formula	space group	theory	remark	net spin moment [μ_B/atom]
Co₂IrAl₄	P4/mmm	DFT (r2SCAN)	the magnetic order is undecided	0.00
Li₂MoTe₃	Cm	DFT (r2SCAN)	the magnetic order is undecided	0.05
Pb₂ScSbO₆	R3	DFT (r2SCAN)	-	0.00
B6As	Pmna	DFT (r2SCAN)	-	0.00